DFT-PBEsol predicts that Ga4AlAs3N2 (space group C2) (at 4 GPa) has a computed smallest direct gap of 0.818 eV. HLE17 gives MgCuP (space group P4/nmm) a computed smallest direct gap of 0.896 eV.